DFT results

r2SCAN meta-GGA run on Hf2Ti2PdCu [Cmm2], 2 + 2 superlattice finished: mean distance from Ti to its 12 nearest neighbours = 2.889 Å
r2SCAN meta-GGA run on HfTiIr2 [Pmma], 4 + 4 superlattice finished: mean distance from Ti to its 12 nearest neighbours = 2.804 Å